Calculated properties

| formula | theory | remark | result |
|---|---|---|---|
| largely disordered Al3Ir on amorphous HfO2 with 7 O/nm² between them | DFT (r2SCAN) | a learned potential made the glass | work function of the separated electrode 4.604 eV |
| Si(001) covered by C49-TiSi2, with Sr segregated at the interface | DFT (r2SCAN) | - | interfacial energy 1.35 J m-2 |